{"formula": "ZrTiFe4", "sg": "F-43m", "case": "double counting: fixed, bands: r2scan, kelvin: 600", "xc": "r2SCAN+DMFT at 600 K with a fixed double counting, paramagnetic", "paramagnet's gap by DMFT [eV]": 0.0, "paramagnet's largest lasting local moment along one axis by DMFT [μB]": 0.77, "largest instantaneous local moment along one axis by DMFT [μB]": 1.96}
{"formula": "MgHg3O4", "sg": "Pmc21", "xc": "r2SCAN+rVV10", "formation energy [eV/atom]": -1.0}
{"formula": "monoclinic KP3I4", "sg": "P21/c, No. 14", "xc": "r2SCAN+rVV10", "shear modulus [GPa]": 5, "Young's modulus [GPa]": 13}
{"formula": "monoclinic Na5LiB6O12", "sg": "C2, No. 5", "xc": "r2SCAN", "net magnetic moment [μB/atom]": 0.0}
{"formula": "tetragonal Ba3Mo2O7", "sg": "I4/mmm, No. 139", "xc": "r2SCAN+rVV10", "largest atomic moment [μB]": 0.83, "magnetisation [T]": 0.00, "lead of parallel spins over the best other order [meV per magnetic atom]": -162}
{"formula": "orthorhombic Sr2Mg3O5", "sg": "Cmcm, No. 63", "xc": "r2SCAN", "volume [Å³/atom]": 14}
{"formula": "orthorhombic AgSbSe (100) surface", "sg": "Pnma, No. 62", "xc": "r2SCAN+rVV10", "ionization energy [eV]": 4.7}
{"formula": "tetragonal Mg5SiSb2", "sg": "I-4m2, No. 119", "xc": "r2SCAN", "energy above competing phases [meV/atom]": 18}
{"formula": "TaFe2Rh", "sg": "P4/mmm", "xc": "r2SCAN", "density [g/cm³]": 12.01, "energy above competing phases [meV/atom]": 20, "cohesive energy [eV/atom]": 5.93, "states at Fermi level [per eV per atom]": 0.68}
{"formula": "monoclinic CsFe12Si16O48", "sg": "P2, No. 3", "xc": "r2SCAN+U+rVV10", "net magnetic moment [μB/atom]": 0.0}
{"formula": "SrMnSi2O6", "sg": "I4/m", "xc": "r2SCAN+U", "volume [Å³/atom]": 14}
{"formula": "tetragonal CsNa2SbSe4", "sg": "I-42m, No. 121", "xc": "r2SCAN+rVV10", "theoretical least direct gap [eV]": 1.93}
{"formula": "triclinic Li31Mg7Mn6N26", "sg": "P1, No. 1", "xc": "r2SCANh", "theoretical least direct gap [eV]": 0.68, "density [g/cm³]": 2.59, "energy above competing phases [meV/atom]": 54}
{"formula": "monoclinic Fe6NiRh4Ga", "sg": "P2/m, No. 10", "xc": "r2SCAN", "formation energy [eV/atom]": -0.3}
{"formula": "monoclinic CrSnF7", "sg": "P2/c, No. 13", "xc": "r2SCAN+U+rVV10", "largest atomic moment [μB]": 2.38, "magnetisation [T]": 0.00, "lead of parallel spins over the best other order [meV per magnetic atom]": -3.2}
{"formula": "orthorhombic SrBeSi5 (001) surface", "sg": "Cmc21, No. 36", "xc": "r2SCAN", "surface energy [J/m2]": 1.1}
{"formula": "monoclinic La2MgGeO6 (20-1) surface", "sg": "Cc, No. 9", "xc": "r2SCAN", "surface energy [J/m2]": 1.3}
{"formula": "Eu2Si", "sg": "Pnma", "xc": "r2SCAN", "density [g/cm³]": 6.35, "energy above competing phases [meV/atom]": -5, "cohesive energy [eV/atom]": 3.59, "states at Fermi level [per eV per atom]": 0.32}
{"formula": "orthorhombic Sr3RhO5", "sg": "Pnma, No. 62", "xc": "r2SCAN", "formation energy [eV/atom]": -2.3}
{"formula": "BaTe2O7", "sg": "P2/c", "xc": "DD-RSH-CAM with spin-orbit coupling", "theoretical band gap [eV]": 5.6}
{"formula": "rhombohedral Au2Sn3S4", "sg": "R-3m, No. 166", "xc": "r2SCAN+rVV10", "bulk modulus [GPa]": 70}
{"formula": "triclinic BaSnRuO5", "sg": "P-1, No. 2", "xc": "r2SCAN", "density [g/cm³]": 6.51, "energy above competing phases [meV/atom]": 48, "cohesive energy [eV/atom]": 5.16}
{"formula": "monoclinic MnB3", "sg": "C2/m, No. 12", "case": "double counting: fixed, bands: pbesol, kelvin: 600", "xc": "PBEsol+DMFT at 600 K with a fixed double counting, paramagnetic", "paramagnet's gap by DMFT [eV]": 0.0, "mass enhancement by DMFT": 1.33, "electronic heat capacity coefficient γ by DMFT, per formula unit [mJ/(mol K²)]": 2.6, "paramagnet's largest lasting local moment along one axis by DMFT [μB]": 0.16, "largest instantaneous local moment along one axis by DMFT [μB]": 1.84}
{"formula": "VSbP", "sg": "P1", "xc": "r2SCAN+rVV10", "volume [Å³/atom]": 19}